DFT results

3-atom Re cluster on the bare m-HfO<sub>2</sub>(-111) surface, unreacted with the surface / r2SCAN+rVV10 (remark: this method missed its lab check; rests on an intact structure that is metastable against reacting with the surface; the flat form isn't level) / energy of the heaped or upright form less the flat-lying form: 0.21 eV
Mn_3 on clean MgO(100), unreacted with the surface / rev-vdW-DF2 (remark: the same calculation in r2SCAN+rVV10 missed its lab check) / energy of the heaped or upright form less the flat-lying form: -0.40 eV
Pt_3 on W(110)-(2×1)-O (0.5 ML, threefold hollow sites), unreacted with the surface / r2SCAN+rVV10 (remark: this method missed its lab check; rests on an intact structure that is metastable against reacting with the surface) / energy of the heaped or upright form less the flat-lying form: 2.11 eV
Pd_6 on clean TaC(100), unreacted with the surface / RPBE (remark: the same calculation in r2SCAN+rVV10 missed its lab check) / energy of the heaped or upright form less the flat-lying form: 0.03 eV
a 2-atom Re cluster on α-cristobalite SiO2(101) with 2.4 OSiMe3 and 2.4 OH per nm², unreacted with the surface / rev-vdW-DF2 (remark: the same calculation in r2SCAN+rVV10 missed its lab check; may include a change of the surface itself; an atom lies within the surface; rests on an intact structure that is metastable against reacting with the surface) / energy of the heaped or upright form less the flat-lying form: -0.52 eV
Pt_n cluster (n = 6) adsorbed on a 1T-phase PtSe<sub>2</sub> monolayer, unreacted with the surface / HSE06+D3(BJ)//r2SCAN+rVV10 (remark: the same calculation in r2SCAN+rVV10 missed its lab check; rests on an intact structure that is metastable against reacting with the surface) / energy of the heaped or upright form less the flat-lying form: -0.59 eV
3-atom niobium nucleus on the surface of monolayer MoSe<sub>2</sub>, unreacted with the surface / DFT-PBEsol (remark: the same calculation in r2SCAN+rVV10 missed its lab check; the program warned about an electronic state; the heaped form may be barely stable, or a saddle) / energy of the heaped or upright form less the flat-lying form: 1.62 eV
4-atom magnesium nucleus on the surface of monolayer MoTe<sub>2</sub>, unreacted with the surface / rev-vdW-DF2 (remark: the same calculation in r2SCAN+rVV10 missed its lab check) / energy of the heaped or upright form less the flat-lying form: 0.27 eV
Sb_4 cluster adsorbed on Ir(111), unreacted with the surface / r2SCAN+rVV10 (remark: this method missed its lab check) / energy of the heaped or upright form less the flat-lying form: 3.33 eV
Mn_6 on the Ru(0001) surface with θ_H = 1 ML in fcc hollows, unreacted with the surface / RPBE (remark: the same calculation in r2SCAN+rVV10 missed its lab check; a larger cell may hold a lower, longer shape; rests on an intact structure that is metastable against reacting with the surface) / energy of the heaped or upright form less the flat-lying form: 0.04 eV
a 6-atom Co cluster on Si(111), with one CH3 on each top Si atom, unreacted with the surface / r2SCAN+rVV10 (remark: this method missed its lab check; may include a change of the surface itself; an atom lies within the surface; the lowest form lies wholly beneath the top layer; a larger cell may hold a lower, longer shape; the flat form isn't level) / energy of the heaped or upright form less the flat-lying form: -0.73 eV
Mg_5 on clean TiN(100), unreacted with the surface / RPBE (remark: the same calculation in r2SCAN+rVV10 missed its lab check; a larger cell may hold a lower, longer shape; the flat form may be barely stable, or a saddle) / energy of the heaped or upright form less the flat-lying form: 0.08 eV
Nb_5 cluster adsorbed on Cu(100), unreacted with the surface / r2SCAN+rVV10 (remark: this method missed its lab check) / energy of the heaped or upright form less the flat-lying form: 0.21 eV
cluster of 6 Zn atoms on the clean rutile TiO<sub>2</sub>(110) surface, unreacted with the surface / HSE06+D3(BJ)//r2SCAN+rVV10 (remark: the same calculation in r2SCAN+rVV10 missed its lab check; the program warned about an electronic state; depends on the slab's thickness; the flat form isn't level) / energy of the heaped or upright form less the flat-lying form: 0.10 eV